Computed values

- amorphous Al2O3 with 7.2 OH per nm², reaction O-H* + GaCl3 → O-GaCl2* + HCl at a full inhibitor layer of aniline (bound by aniline + OH* → C6H6N* + H2O; 4.5 per nm²), 1.11 nm² cell: rev-vdW-DF2//r2SCAN+rVV10 (remark: not checked against measurements; one patch of a glass that a learned potential made; the slab has a lower form; the top may be a constrained point on the way into the layer) transition-state energy relative to the separated reactants 1.12 eV, ΔETS = ETS(with inhibitor) − ETS(without inhibitor), best site on each surface 1.78 eV
- (110)-oriented Mo with a (2×1) superstructure of O in threefold hollows (one O per two surface Mo atoms), reaction Hf(NMe2)4 → C8H23HfN4* + H* (by C-H scission, on the surface's metal atoms; Hf(NMe2)4 = tetrakis(dimethylamido)hafnium) at a full inhibitor layer of aniline (bound by aniline → C6H6N* + ½ H2; 3.9 per nm²), 1.82 nm² surface unit cell, gas-phase pressure of 10 Pa: transition-state theory on r2SCAN+rVV10 (remark: not checked against measurements; a product has no bond to the surface, and might desorb; the inhibitors move aside, over an unknown barrier; with estimated vibrations) log10 of the reverse rate constant in s⁻¹ at 250 °C 8.5
- Rh (111), bare, reaction MoO2Cl2 → MoOCl2* + O*, 0.99 nm² supercell: r2SCAN+rVV10 (remark: r2SCAN+rVV10's magnetism here may be an artefact) lower limit of the transition-state imaginary frequency 31 cm⁻¹
- W (110), bare, reaction Hf(MeCp)2Me2 → C14H19Hf* + H* (by C-H scission; Hf(MeCp)2Me2 = dimethylbis(methylcyclopentadienyl)hafnium) at a full inhibitor layer of bis(dimethylamino)dimethylsilane (bound by SiMe2(NMe2)2 → SiC4H12N* + C2H6N*; 1.3 per nm²), less one molecule per cell,, 1.48 nm² supercell: r2SCAN+rVV10 (remark: not checked against measurements) ΔE_rxn (separated reactants → adsorbed products) -2.81 eV
- bare TiN(100), (ethylcyclopentadienyl)(pyrrolyl)ruthenium adsorbed on a full inhibitor layer of acetic acid (bound by AcOH → C2H3O2* + ½ H2; 5.6 per nm²), less one molecule per cell,, 1.78 nm² cell: transition-state theory on r2SCAN+rVV10 (remark: not checked against measurements; its electronic state is in doubt; with estimated vibrations) Arrhenius desorption activation energy of the intact molecule at 250 °C 1.39 eV, log₁₀ of the Arrhenius prefactor for desorption of the intact molecule, in s⁻¹, at 250 °C 17.9, log10 of the rate constant for non-dissociative desorption in s⁻¹ at 150 °C 1.3, log10 of the rate constant for non-dissociative desorption in s⁻¹ at 250 °C 4.5, log10 of the rate constant for non-dissociative desorption in s⁻¹ at 350 °C 6.6
- non-crystalline HfO2 with 6.7 surface OH groups per square nanometer, reaction [C4H10O3Si]H* + Hf(NMe2)4 → [C4H10O3Si]Hf(NMe2)3* + HNMe2 (Hf(NMe2)4 = tetrakis(dimethylamido)hafnium) at a full inhibitor layer of butyltrihydroxysilane (bound by Si(nBu)(OH)3 + OH* → SiC4H11O3* + H2O; 4.2 per nm²), 1.19 nm² surface unit cell, gas-phase pressure of 10 Pa: transition-state theory on ωB97M-V//r2SCAN+rVV10 (remark: not checked against measurements; one patch of a glass that a learned potential made; the reference layer relaxed to a lower form; with estimated vibrations) common logarithm of the net per-site reaction rate in s⁻¹ at 150 °C, competition from other reactions ignored -0.4, common logarithm of the net per-site reaction rate in s⁻¹ at 250 °C, competition from other reactions ignored -1.5, common logarithm of the net per-site reaction rate in s⁻¹ at 350 °C, competition from other reactions ignored -2.2
- β-Si3N4(0001) slab with surface densities of 6.0 nm⁻² for Cl and 6.0 nm⁻² for NH, reaction Cl* + Hf(NMe2)4 → NMe2* + HfCl(NMe2)3 (Hf(NMe2)4 = tetrakis(dimethylamido)hafnium), 1.50 nm² surface unit cell, gas-phase pressure of 10 Pa: transition-state theory on ωB97M-V//r2SCAN+rVV10 (remark: not checked against measurements) lg(k_des/s⁻¹) for gaseous product desorption, T = 250 °C 12.6
- amorphous Si2N2O with 1.7 NH2, 3.4 OH and 3.4 NH per nm², reaction Mo(PhEt)2 → Mo(PhEt)* + PhEt (Mo(PhEt)2 = bis(ethylbenzene)molybdenum), 1.18 nm² cell: HSE06-D3(BJ)//r2SCAN+rVV10 (remark: r2SCAN+rVV10 missed its lab check on barriers; a lower path may exist; a spin crossing wasn't calculated; a structure isn't fully relaxed; crowded by its periodic images; its edge-sharing tetrahedra may be unusually reactive; one patch of a glass that a learned potential made; the products lie above the transition state; the saddle may be that of another motion; the slab has a lower form) activation energy from the adsorbed state 3.07 eV, transition-state energy relative to the separated reactants 1.99 eV
- Ru (0001), bare, H2O adsorbed on a full inhibitor layer of pivalic acid (bound by tBuCOOH → C5H9O2* + ½ H2; 3.8 per nm²), 1.57 nm² supercell: transition-state theory on optB88-vdW//r2SCAN+rVV10 (remark: r2SCAN+rVV10 missed its lab check on layers' densities and losses) Arrhenius desorption activation energy of the intact molecule at 250 °C 0.84 eV, log10 of the rate constant for non-dissociative desorption in s⁻¹ at 150 °C 6.7, log10 of the rate constant for non-dissociative desorption in s⁻¹ at 250 °C 8.6, log10 of the rate constant for non-dissociative desorption in s⁻¹ at 350 °C 9.9, log10 of the rate constant for non-dissociative desorption in s⁻¹ at 450 °C 10.8
- bare Cu(111), reaction HfCp(OMe)3 → Hf(OMe)3* + C5H5* (HfCp(OMe)3 = (cyclopentadienyl)trimethoxohafnium) at a full inhibitor layer of butanethiol (bound by BuSH → C4H9S* + ½ H2; 6.1 per nm²), 1.48 nm² cell, gas at 10 Pa: transition-state theory on r2SCAN+rVV10 (remark: not checked against measurements; a structure isn't fully relaxed; a surface atom is drawn up, over an unknown barrier; from a constrained structure, not a true saddle; its electronic state is in doubt; the final products' energy is unknown; with estimated vibrations) common logarithm of the net per-site reaction rate in s⁻¹ at 150 °C, competition from other reactions ignored -53.3, common logarithm of the net per-site reaction rate in s⁻¹ at 250 °C, competition from other reactions ignored -43.8, common logarithm of the net per-site reaction rate in s⁻¹ at 350 °C, competition from other reactions ignored -37.4
- disordered RuO2 on Ru(0001) with an OH density of 3.8 nm⁻² (ruthenium native-oxide model), reaction O-H* + Hf(NMe2)4 → O-Hf(NMe2)3* + HNMe2 (Hf(NMe2)4 = tetrakis(dimethylamido)hafnium) at a full inhibitor layer of bis(dimethylamino)dimethylsilane (bound by SiMe2(NMe2)2 + H* → SiC4H12N* + C2H7N; 1.9 per nm²), less one molecule per cell,, 1.57 nm² supercell: rev-vdW-DF2//r2SCAN+rVV10 (remark: not checked against measurements; its electronic state is in doubt; one patch of a glass that a learned potential made) ΔE_rxn (separated reactants → separated products) -2.08 eV
- La2O3(0001) (hexagonal, hydroxylated, 10.0 OH/nm²), reaction O-H* + MoCl5 → O-MoCl4* + HCl at a full inhibitor layer of aniline (bound by aniline + OH* → C6H6N* + H2O; 3.3 per nm²), less one molecule per cell,, 1.20 nm² supercell: r2SCAN+rVV10 (remark: not checked against measurements; other bonds change too; the slab has a lower form; the surface has many forms, and lower ones may exist) ΔE_rxn (separated reactants → separated products) -1.94 eV